Calculated properties

At the r²SCAN level, SnMg2SiN4 in #82 shows a hole mass (harmonic mean over directions) of 1.085 m_e.
According to r²SCAN, FeK2FCl4 in #123 (remark: not the ground state; doubtful) has a hole mass (harmonic mean over directions) of 1.686 m_e.
According to r2SCAN+D3(BJ), In7GaTe3Se5 in P3m1 has a hole mass (harmonic mean over directions) of 0.192 m_e.
At the r²SCAN level, CuAg2F4 in #64 shows a hole mass (harmonic mean over directions) of 1.740 m_e and a largest spin moment on one atom of 0.715 μB.
According to mBJ, orthorhombic ZnSiN2 in #33 has a hole mass (harmonic mean over directions) of 1.351 m_e.
At the r²SCAN level, CuCd2AlTe4 in I-42m shows a hole mass (harmonic mean over directions) of 0.280 m_e, a shear modulus (Hill average) of 18.82 GPa, a Young's modulus (Hill average) of 49.79 GPa, an elastic constant C11 of 62.08 GPa and an elastic constant C12 of 37.94 GPa.
According to rVV10, C8H6S2 in #14 (uniaxial [001] strain of +1.5%) has a hole mass (harmonic mean over directions) of 3.703 m_e, an energy relative to the unstrained cell of 0.081 meV/atom and a uniaxial stress, positive in tension of 0.111 GPa.
According to HSE06+D3, C16H28CuN2O2 in #15 (remark: doubtful) has a hole mass (harmonic mean over directions) of 5.372 m_e.
At the r²SCAN level, cubic double perovskite TaPb2ScO6 (at p = 6 GPa) shows a hole mass (harmonic mean over directions) of 0.479 m_e.
At the HLE17 level, Bi2MgO6 in #162 (remark: doubtful) shows a hole mass (harmonic mean over directions) of 0.707 m_e.
When unstrained ZnGeP2 (I-42d) is measured, the hole mass is 0.5 m_e (260 to 430 K, transport). According to WC, chalcopyrite ZnGeP2 ((110)-plane biaxial strain: -1.5%) has a hole mass (harmonic mean over directions) of 0.197 m_e.
At the GGA-PBEsol level, Si2CN4 in #41 (uniaxial [010] strain of +0.5%) (remark: doubtful) shows a hole mass (harmonic mean over directions) of 2.138 m_e.
At the vdW-DF level, SnSrSe2 in #26 (remark: doubtful) shows a hole mass (harmonic mean over directions) of 0.165 m_e.
At the TASK level, C8H6I4 in #2 (at p = 6 GPa) shows a hole mass (harmonic mean over directions) of 0.769 m_e.
According to rVV10, C16H6Cl2N4 in #14 has a hole mass (harmonic mean over directions) of 2.938 m_e.
According to r²SCAN, GaYH4F2 in #139 (remark: doubtful) has a hole mass (harmonic mean over directions) of 0.522 m_e.